Within HSE06, the Cd$_{2}$SnSiP$_{4}$ (100) surface [I-4, #82] (5.8 Å film) is found to have a surface energy σ of 0.74 J m⁻².
The (010) surface of Au6Ag5Sn [C2/m] (13.1 Å film) was studied in GGA-PBEsol, where its surface energy σ equals 1.12 J m⁻².
Within MACE-MPA-0 (machine-learned potential), the Cr$_{2}$MnZnF$_{8}$ (100) surface [C2/m, #12] (3.4 Å film) (remark: not the ground state) is found to have a surface energy σ of 0.58 J m⁻².
the Nb$_{5}$Pd$_{2}$ (100) surface [I4/mmm, #139] (8.2 Å film) was studied in rev-vdW-DF2 (remark: doubtful: it includes the strain energy of another functional's geometry), where its surface energy σ equals 2.57 J m⁻².